Within DFT (r2SCAN), Si substituting for Mo at the Σ5 (310)[001] symmetric tilt grain boundary in bcc Mo (Si boundary coverage Γ = 1/(0.31 nm²), extension normal to the boundary at 0 K with the in-plane lattice clamped, bicrystal with 52 sites, least width 5.2 Å and 13 Å between adjacent boundaries, its length with clean boundaries defining zero strain) (remark: not fully relaxed) is found to have a largest inscribed sphere radius at 12% strain, with atoms treated as points of 2.9 Å and a largest lateral slip between neighbouring atoms (at 12% strain) of 1.2 Å.